- Eu7H12Br2 (P-6): r2SCAN shifted to the HSE06 gap theoretical onset above band gap 0.00 eV, onset of direct absorption at 10 per μm 2.45 eV, direct absorption at 589 nm 0.00 per μm, efficiency of an ideal solar cell 0.5 μm thick by direct absorption 14.5 %